Simulation summary

compound, system, theory, remark, result
an O vacancy with 2 N in place of 2 O beside it near the interface of amorphous HfO2 on amorphous Al2O3, 0.1 Å into the amorphous Al2O3 from interface 1, hybrid DFT (HSE06), one site in one model; the defect moves or rebonds away from this site, net spin moment of the cell at charge -2 0.00 Bohr magnetons
O vacancy near the interface of orthorhombic HfO2(100) on amorphous SiO2, "mixed Hf/Si coordination (1 Hf, 1 Si), 0.6 Å inside a-SiO2 from interface 1", hybrid DFT (HSE06), one site in one model, "net spin moment of the cell at charge +1 1 Bohr magnetons; shortest Si-Hf distance across the vacancy in charge state +1 4.07 Å; largest local magnetic moment by Hirshfeld analysis, on Si, charge state +1 0.58 Bohr magnetons"
interstitial H near the interface of amorphous Al2O3 on amorphous SiO2, "3.0 Å into the amorphous Al2O3 from interface 1, bonded to 1 O at charge +1, bonded to 2 Al at charge -1", hybrid DFT (HSE06), one site in one model, "net spin moment of the cell at charge -1 0.00 Bohr magnetons; shortest bond distance from the H atom, to a neighbouring Al, charge state -1 1.752 Å; IAO-based partial atomic charge on H at total charge -1 -0.25 e"
free-standing 2H-WTe2 monolayer with an adsorbed Cl atom, -, hybrid DFT (HSE06), "such sites, shapes and spins missed their lab check", N_↑ − N_↓ (q = +1) 0.0 Bohr magnetons; d_min(Cl–Te) in charge state +1 2.38 Å; perpendicular height of the Cl atom above the sheet's outermost atomic plane for q = +1 1.95 Å; net Bader charge of Cl in the +1 charge state -0.49 e; N_↑ − N_↓ (q = 0) 1 Bohr magnetons; d_min(Cl–Te) in charge state 0 2.67 Å
interstitial O near the interface of SiO2 on the polar faces of 4H-SiC, "2.0 Å into the amorphous SiO2 from interface 2, the C face, (000-1), of 4H-SiC against SiO2, bonded to 1 O + 1 Si at charge 0, bonded to 2 Si at charge -2", hybrid DFT (HSE06), one site in one model, "net spin moment of the cell at charge 0 0.00 Bohr magnetons; nearest-neighbor distance of the O atom, to O, charge state 0 1.449 Å; IAO-based partial atomic charge on O at total charge 0 -0.46 e"
a Se vacancy with added NH near the interface of amorphous HfO2 on monolayer WSe2, 1.6 Å into the monolayer WSe2 from interface 1, HSE06+D3(BJ), one site in one model, net spin moment of the cell at charge 0 0.00 Bohr magnetons
near-interface V_Si in a SiO2/Si0.75Ge0.25(001) stack (Si0.75Ge0.25 strained to Si), "in the Si0.75Ge0.25, 3.5 Å away from interface 1, site bonded to 1 germanium and 3 silicon atoms", hybrid DFT (HSE06), one site in one model, "net spin moment of the cell at charge -1 1 Bohr magnetons; shortest Si-Ge distance across the vacancy in charge state -1 2.62 Å; largest local magnetic moment by Hirshfeld analysis, on Si, charge state -1 0.22 Bohr magnetons"
an N vacancy near the interface of SiO2 on Si3N4 (model 2), "6.3 Å into the amorphous Si3N4 from interface 2, at a site bonded to 3 Si", hybrid DFT (HSE06), one site in one model, "net spin moment of the cell at charge +1 0.00 Bohr magnetons; d(Si–Si), shortest across the vacancy in the +1 charge state 2.49 Å"
an As vacancy with added 2 H near the interface of Al2O3 on cation-terminated In0.5Ga0.5As(001), "2.0 Å into the In0.5Ga0.5As from interface 1, the upper cation-terminated (001) face of In0.5Ga0.5As against Al2O3", hybrid DFT (HSE06), one site in one model; the passivant doesn't stay bonded at the defect; its depth differs with its charge, "net spin moment of the cell at charge +2 1 Bohr magnetons; largest local magnetic moment by Hirshfeld analysis, on In, charge state +2 0.26 Bohr magnetons"
one Br atom on free-standing monolayer h-BN with a four-atom hole (one N and its three neighbours) whose 6 rim atoms each carry one H, at its deepest site, rev-vdW-DF2 on r²SCAN+rVV10 geometries, -, total m_spin 1 Bohr magnetons
O-vacancy–2H complex near the interface of an orthorhombic Hf0.5Zr0.5O2(100) layer on amorphous Al2O3, "a-Al2O3 side of interface 1, d = 0.0 Å", hybrid DFT (HSE06), one site in one model, net spin moment of the cell at charge +2 0.00 Bohr magnetons
V_O carrying 2 extra H atoms near the Si4O5N2/Si(001) heterointerface, "a-Si4O5N2 side of interface 1, d = 0.6 Å", hybrid DFT (HSE06), one site in one model, net spin moment of the cell at charge 0 0.00 Bohr magnetons
"N vacancy near the SiO2/GaN interface, polar faces of GaN", "GaN (000-1) N-face against SiO2, interface 2, 3.2 Å into GaN, site bonded to 4 Ga", hybrid DFT (HSE06), one site in one model, "net spin moment of the cell at charge +2 1 Bohr magnetons; d(Ga–Ga), shortest across the vacancy in the +2 charge state 3.37 Å; largest local magnetic moment by Hirshfeld analysis, on Ga, charge state +2 0.19 Bohr magnetons"
a Ga vacancy near the interface of pseudomorphic Al0.25Ga0.75N on GaN(0001), "4.2 Å into the Al0.25Ga0.75N from interface 1, the Ga face, (0001), of GaN against Al0.25Ga0.75N, at a site bonded to 4 N", hybrid DFT (HSE06), one site in one model, "net spin moment of the cell at charge 0 3 Bohr magnetons; d(N–N), shortest across the vacancy in the 0 charge state 3.48 Å; largest local magnetic moment by Hirshfeld analysis, on N, charge state 0 0.62 Bohr magnetons"
S on Si's site with added H near the interface of Si3N4 on Si(001), 3.3 Å into the Si from interface 1, hybrid DFT (HSE06), one site in one model, net spin moment of the cell at charge +3 0.00 Bohr magnetons
one C atom on free-standing graphene with a divacancy rebuilt as three pentagons and three heptagons, at the top of the permeation barrier, RPBE-D3(0) on r²SCAN+rVV10 geometries, bonds of the sheet break open; changing places with one of the sheet's atoms may be far easier, total m_spin 1 Bohr magnetons
P-on-In defect near the interface of Al2O3 on an In-terminated InP(001) substrate, "depth 3.0 Å into InP from interface 1 (top cation-terminated InP(001)/Al2O3 interface), bonded to 4 P", hybrid DFT (HSE06), one site in one model, "net spin moment of the cell at charge +1 1 Bohr magnetons; nearest-neighbor distance of the P atom, to P, charge state +1 2.266 Å; IAO-based partial atomic charge on P at total charge +1 0.28 e; largest local magnetic moment by Hirshfeld analysis, on P, charge state +1 0.32 Bohr magnetons"
O vacancy with added S near the amorphous SiO2/amorphous InGaZnO4 interface, "a-SiO2 side of interface 1, d = 0.3 Å", hybrid DFT (HSE06), one site in one model; its depth differs with its charge, "net spin moment of the cell at charge +2 0.00 Bohr magnetons; shortest bond distance from the S atom, to a neighbouring O, charge state +2 1.687 Å; IAO-based partial atomic charge on S at total charge +2 0.11 e"
C on O's site with added H near the interface of amorphous HfO2 on amorphous In3GaZn2O8, 2.5 Å into the amorphous In3GaZn2O8 from interface 1, hybrid DFT (HSE06), one site in one model, net spin moment of the cell at charge -1 0.00 Bohr magnetons
N vacancy decorated with 2 H atoms in the interfacial region of Al2O3 on GaN(0001), "N-face GaN(000-1)/Al2O3, interface no. 2, 0.9 Å on the GaN side", hybrid DFT (HSE06), one site in one model, "net spin moment of the cell at charge 0 1 Bohr magnetons; largest local magnetic moment by Hirshfeld analysis, on Ga, charge state 0 0.24 Bohr magnetons"
free-standing 1T-SnS2 monolayer with Ga replacing Sn beside a V_S, -, hybrid DFT (HSE06), "such sites, shapes and spins missed their lab check", N_↑ − N_↓ (q = 0) 1 Bohr magnetons; d_min(Ga–S) in charge state 0 2.31 Å; net Bader charge of Ga in the 0 charge state 1.37 e; N_↑ − N_↓ (q = -1) 0.0 Bohr magnetons; d_min(Ga–S) in charge state -1 2.30 Å; net Bader charge of Ga in the -1 charge state 1.37 e
an O vacancy near the interface of amorphous Al2O3 on ZnO(11-20), "0.5 Å into the amorphous Al2O3 from interface 1, at a site bonded to 2 Al + 1 Zn", hybrid DFT (HSE06), one site in one model, net spin moment of the cell at charge +2 0.00 Bohr magnetons; shortest Al-Zn distance across the vacancy in charge state +2 3.23 Å
Ni atom at an interstitial site inside a suspended 1T-PtSe2 monolayer, -, hybrid DFT (HSE06), "the spin is unsure; such sites, shapes and spins missed their lab check", N_↑ − N_↓ (q = +1) 3 Bohr magnetons
Zn on Hf's site near the interface of amorphous HfO2 on amorphous InGa3Zn2O8, "0.1 Å into the amorphous InGa3Zn2O8 from interface 1, at a site bonded to 6 O", hybrid DFT (HSE06), one site in one model; its depth differs with its charge, "net spin moment of the cell at charge -2 0.00 Bohr magnetons; shortest bond distance from the Zn atom, to a neighbouring O, charge state -2 1.816 Å; IAO-based partial atomic charge on Zn at total charge -2 1.48 e"
oxygen vacancy near the GeO2/Ge(111) interface, "3.6 Å from interface 1 in a-GeO2, coordinated by 2 Ge", hybrid DFT (HSE06), one site in one model, "net spin moment of the cell at charge -2 0.00 Bohr magnetons; d(Ge–Ge), shortest across the vacancy in the -2 charge state 4.46 Å"
an Al vacancy near the interface of Si3N4 on the polar faces of Al0.25Ga0.75N, "3.2 Å into the Al0.25Ga0.75N from interface 1, the metal face, (0001), of Al0.25Ga0.75N against Si3N4, at a site bonded to 4 N", hybrid DFT (HSE06), one site in one model; the defect moves or rebonds away from this site, "net spin moment of the cell at charge -1 2 Bohr magnetons; d(N–N), shortest across the vacancy in the -1 charge state 3.50 Å; largest local magnetic moment by Hirshfeld analysis, on N, charge state -1 0.76 Bohr magnetons"
In_Hf near the a-HfO2/a-In2O3 interface, "1.3 Å from interface 1 in a-HfO2, coordinated by 6 O", hybrid DFT (HSE06), one site in one model, "net spin moment of the cell at charge -1 0.00 Bohr magnetons; shortest bond distance from the In atom, to a neighbouring O, charge state -1 2.077 Å; IAO-based partial atomic charge on In at total charge -1 1.16 e"
interstitial H near the interface of Al2SiO5 on GaN(0001), "3.3 Å into the amorphous Al2SiO5 from interface 2, the N face, (000-1), of GaN against Al2SiO5, bonded to 1 O at charge +1, bonded to 2 Al at charge -1", hybrid DFT (HSE06), one site in one model, "net spin moment of the cell at charge 0 1 Bohr magnetons; IAO-based partial atomic charge on H at total charge 0 0.04 e; largest local magnetic moment by Hirshfeld analysis, on H, charge state 0 0.68 Bohr magnetons"
V_O near the HfO2/GaAs(110) interface, "3.2 Å into amorphous HfO2 from interface 1, the upper GaAs(110) face against HfO2, site bonded to 4 Hf", hybrid DFT (HSE06), one site in one model, "net spin moment of the cell at charge 0 0.00 Bohr magnetons; d(Hf–Hf), shortest across the vacancy in the 0 charge state 3.33 Å"
hydrogen interstitial (H_i) in the vicinity of the monolayer MoS2/a-SiO2 interface, "0.4 Å inside 1L MoS2 from interface #2, 1 O neighbours at charge +1, 1 S neighbours at charge -1", HSE06+D3(BJ), one site in one model, "net spin moment of the cell at charge +1 0.00 Bohr magnetons; shortest bond distance from the H atom, to a neighbouring O, charge state +1 1.003 Å; IAO-based partial atomic charge on H at total charge +1 0.39 e"
O vacancy with 2 N in place of 2 O beside it near the interface of amorphous Al2O3 on β-Ga2O3(-201), "interface 1, 1.1 Å deep in β-Ga2O3", hybrid DFT (HSE06), one site in one model; involves a charge at which two N have bonded as N2 or its anion; the defect moves or rebonds away from this site, net spin moment of the cell at charge +4 0.00 Bohr magnetons
"Si dangling bond (backed by three N) after H addition, near the Si3N4/GaN(1-100) interface", "a-Si3N4 side of interface 1, d = 4.5 Å", hybrid DFT (HSE06), one site in one model, net spin moment of the cell at charge 0 0.00 Bohr magnetons